Simulation summary

With LDA, we obtain for wurtzite AlN with Mg and Hf substituting for 25% and 25% of all cations, respectively, and successively filling neighboring (0001) planes (supercell of Al24Mg12Hf12N48, σ_ij = 0 for all components) (remark: the same calculation in r2SCAN+rVV10 missed its lab check) a thickness-mode electromechanical coupling coefficient kt² of 10.5 %.
With r2SCAN, we obtain for Mg and Sn co-doped wurtzite GaN (16.7% and 16.7% of cation sites, respectively) (relaxed lattice parameters and positions (zero stress), one Ga32Mg8Sn8N48 SQS, no configurational averaging) (remark: not checked against measurements) a thickness-mode electromechanical coupling coefficient kt² of 3.2 %.
With r2SCAN, we obtain for wurtzite ZnS with Ca on 33.3% of the cation sites (stress-free, one quasi-random Zn32Ca16S48 cell) (remark: not checked against measurements) a thickness-mode electromechanical coupling coefficient kt² of 15.6 %.
With r2SCAN, we obtain for cation-deficient wurtzite Zn0.67Mg0.33O with 4.17% of cation sites vacant to compensate Ge on 4.17% of cation sites (relaxed lattice parameters and positions (zero stress), one Zn28Mg16Ge2O48 SQS, no configurational averaging) (remark: not checked against measurements) a thickness-mode electromechanical coupling coefficient kt² of 15.3 %.